Simulation summary

crystal  space group  system  theory  surface energy γ [J/m2]
Br3 In1 Mg1 (010) surface  Pnma  7.8 Å film  PBEsol  0.20
ordered Hg₀.₅Zn₀.₅Te (110) surface  I-42d  8.9 Å film  r2SCAN+rVV10  0.34